DFT results

compound	symmetry	case	method	remark	result
Pt2SnBi(11-20) surface	P-6m2	10.6 Å slab	DFT-PBEsol	doubtful	DOS near EF (about ±0.2 eV) 0.452 states/eV per atom
CaLa2P	-	(11-20)-oriented film, around 8 Å in thickness, indices relative to the ordered structure's axes, outermost Ca exchanged for Mg	DFT-r2SCAN	-	DOS near EF (about ±0.2 eV) 1.173 states/eV per atom
RuNi2Al3	P4/mmm	-	DFT (LDA)	-	DOS near EF (about ±0.2 eV) 0.373 states/eV per atom
RhPt2Sn4(10-11) surface	R-3m	3.6 Å slab	r²SCAN+SOC	doubtful: the k-mesh, or the interpolation on it, may be too coarse	DOS near EF (about ±0.2 eV) 0.564 states/eV per atom
FePt4Zn	P4/mmm	(110) surface, 3.9 Å film	DFT-r2SCAN	-	DOS near EF (about ±0.2 eV) 0.792 states/eV per atom; spin polarization near the Fermi level -23.83 %; maximum site-projected spin moment 3.361 μ_B
BaAg5Zn2(100) surface	Immm	10.4 Å slab	r²SCAN+rVV10	-	DOS near EF (about ±0.2 eV) 0.393 states/eV per atom
SrMgAgSn2	I-4m2	(100) surface, 9.2 Å film	DFT-r2SCAN	doubtful	DOS near EF (about ±0.2 eV) 0.314 states/eV per atom
HfPt8(100) surface	I4/mmm	16.8 Å slab	DFT-HSE06	-	DOS near EF (about ±0.2 eV) 0.696 states/eV per atom
SnAs(10-10) surface	P63/mmc	13.7 Å slab	DFT-r2SCAN	-	DOS near EF (about ±0.2 eV) 0.303 states/eV per atom
LaNi2Al5(010) surface	Immm	7.0 Å slab	HSE12s+SOC	-	DOS near EF (about ±0.2 eV) 0.467 states/eV per atom
Fe4PtNi	-	(110)-oriented film, around 8 Å in thickness, indices relative to the ordered structure's axes, outermost Fe exchanged for Cu	HSEsol	-	DOS near EF (about ±0.2 eV) 0.344 states/eV per atom; spin polarization near the Fermi level -35.20 %; maximum site-projected spin moment 3.275 μ_B
BaMg2AuAg(100) surface	I4mm	8.9 Å slab	mBEEF	-	DOS near EF (about ±0.2 eV) 0.580 states/eV per atom
η-TiNi3(0001) surface	-	6.2 Å slab	DFT-r2SCAN	-	DOS near EF (about ±0.2 eV) 1.209 states/eV per atom
Ir2CoZn	I-4m2	-	DFT-PBEsol	-	DOS near EF (about ±0.2 eV) 0.855 states/eV per atom; Fermi velocity averaged over the Fermi surface 3.080 10⁵ m/s; G_VRH 118.7 GPa; Young's modulus (Voigt–Reuss–Hill average) 312.3 GPa; C11 377.0 GPa; C12 232.3 GPa
CaSc4Ga5	P4/mmm	(110) surface, 7.1 Å film	r²SCAN-L	doubtful	DOS near EF (about ±0.2 eV) 0.817 states/eV per atom
CaPt6B2	P6/mmm	-	SG4	-	DOS near EF (about ±0.2 eV) 0.306 states/eV per atom
MgRhPdZn	F-43m	-	MVS	-	DOS near EF (about ±0.2 eV) 0.225 states/eV per atom; Fermi velocity averaged over the Fermi surface 8.121 10⁵ m/s
NpSb(001) surface	Fm-3m	12.2 Å slab	PBEsol+SOC	-	DOS near EF (about ±0.2 eV) 3.120 states/eV per atom; maximum site-projected spin moment 3.442 μ_B; magnitude of the largest atomic orbital magnetic moment 4.054 μ_B
Mg2La3In4	C2/m	(110) surface, 9.0 Å film	r²SCAN+SOC	-	DOS near EF (about ±0.2 eV) 0.571 states/eV per atom
TbHg	Pm-3m	-	DFT-PBEsol	-	DOS near EF (about ±0.2 eV) 5.374 states/eV per atom; Fermi velocity averaged over the Fermi surface 0.815 10⁵ m/s; spin polarization near the Fermi level -73.89 %; maximum site-projected spin moment 5.813 μ_B
V4Mo	R-3m	-	DFT-r2SCAN	-	DOS near EF (about ±0.2 eV) 1.354 states/eV per atom
Mg3La4Y	P4/mmm	-	vdW-DF-cx	-	DOS near EF (about ±0.2 eV) 1.195 states/eV per atom
GdCuGa3(100) surface	I4mm	6.1 Å slab	DFT-HSE06	-	DOS near EF (about ±0.2 eV) 0.397 states/eV per atom; spin polarization near the Fermi level 17.30 %; maximum site-projected spin moment 7.184 μ_B
Sr3PdSn3Bi2	-	(10-10)-oriented film, around 14 Å in thickness, indices relative to the ordered structure's axes, outermost Sr exchanged for Ba	DFT-r2SCAN	-	DOS near EF (about ±0.2 eV) 0.315 states/eV per atom
Ni2B(010) surface	Pnma	9.6 Å slab	EV93	-	DOS near EF (about ±0.2 eV) 0.560 states/eV per atom
Ag5Se(10-10) surface	P-62m	4.4 Å slab	DFT (LDA)	-	DOS near EF (about ±0.2 eV) 0.393 states/eV per atom
HfTi4N4(001) surface	I4/m	8.4 Å slab	DFT-PBEsol	-	DOS near EF (about ±0.2 eV) 0.444 states/eV per atom
Fe5Pt4Ni(110) surface	Pmmm	4.3 Å slab	DFT-HSE06	-	DOS near EF (about ±0.2 eV) 0.359 states/eV per atom; maximum site-projected spin moment 3.690 μ_B
ScZr8	P6/mmm	-	DFT-HSE06	-	DOS near EF (about ±0.2 eV) 0.436 states/eV per atom
Ta2W	-	(110)-oriented film, roughly 9 Å in thickness, corresponding to a {611} face of the cubic parent	DFT-PBEsol	-	DOS near EF (about ±0.2 eV) 1.007 states/eV per atom
ZrNbSe4	P2/m	-	HSE06+D3(BJ)	-	DOS near EF (about ±0.2 eV) 0.342 states/eV per atom
Nb2Ru6B(111) surface	Fm-3m	13.6 Å slab	DFT-PBEsol	-	DOS near EF (about ±0.2 eV) 0.967 states/eV per atom